First-principles data

1. reaction Ru(CH2CHCHCH2)(PhEt)* → Ru(cyclo[C(CH2CH2)CHCHCHCHCH])(CH2CHCHCH2)* + H* on Ru(10-15), PhEt: ethylbenzene: rev-vdW-DF2 (remark: this method puts whole depositions too far uphill; a bond is so stretched that an adsorbate may be little more than its pieces) reaction energy E_rxn, non-interacting separate adsorbates -1.38 eV